Calculated properties

1. monoclinic Ba8Mn8O21 (No. 6), gap: HSE06, wavelength: 589, thickness: 500: an independent-particle absorption spectrum (r2SCAN+U, shifted to HSE06's gap) calculated absorption onset offset E_onset − E_g 0.14 eV, n(589 nm) 2.35, 589 nm birefringence 0.099